Calculated properties

formula & case & method & remark & result \\
\hline
(30$\bar{3}$1)[1$\bar{2}$10] symmetric tilt GB in hcp Ti & - & PBEsol + Landauer transport & the same calculation in r2SCAN missed its lab check; its magnetic state is unsure & resistance–area product (RA) 2.44 fΩ m²; average reflection probability R 60.3 %; ballistic Landauer conductance per unit area 0.2470 ×10¹⁵ S/m² \\
CsCl-type IrAl(110) / one sheet of graphene / CsCl-type IrAl(110) junction & bottom first, surface-cell ratio 4:10:4, strained no more than 1.4%, each crystal rotated 6° then 6° from the previous one measured between close-packed rows, zigzag rows of the sheet & PBEsol + Landauer transport & the same calculation in r2SCAN missed its lab check on sharp joins of pure metals; an idealized interface & resistance–area product (RA) 138 fΩ m²; average reflection probability R 97.7 %; ballistic Landauer conductance per unit area 0.007073 ×10¹⁵ S/m² \\
the CsCl-type RuAl(110) / 7 atomic planes of N-terminated rock-salt TaN(111) / CsCl-type RuAl(110) junction & listed from the bottom up, matched at 8:12:8 surface cells, strained by up to 3%, each crystal's close-packed rows turned from the last one's by 7° then 7° & LAK + Landauer transport & the same calculation in r2SCAN missed its lab check on sharp joins of pure metals; an idealized interface; a form of nearly equal energy has another resistance; a layer is distorted or partly rebuilt & resistance–area product (RA) 34.4 fΩ m²; average reflection probability R 97.9 %; ballistic Landauer conductance per unit area 0.02844 ×10¹⁵ S/m² \\
the L12 Al3Sc(111) / 4 atomic planes of Mo2N (fcc metal with ordered N in half of its octahedral holes)(001) / L12 Al3Sc(111) junction & listed from the bottom up, matched at 3:5:3 surface cells, strained by up to 2.6%, close-packed rows parallel, the two leads twinned & LAK + Landauer transport & the same calculation in r2SCAN missed its lab check on sharp joins of pure metals; an idealized interface & resistance–area product (RA) 4.67 fΩ m²; average reflection probability R 71.7 %; ballistic Landauer conductance per unit area 0.1533 ×10¹⁵ S/m² \\
the Σ33 (225)[1-10] symmetric tilt grain boundary in fcc Cu & - & LAK + Landauer transport & the same calculation in r2SCAN missed its lab check; may include another fault beside the boundary; may depend on the cell's size & resistance–area product (RA) 0.0902 fΩ m²; average reflection probability R 9.25 % \\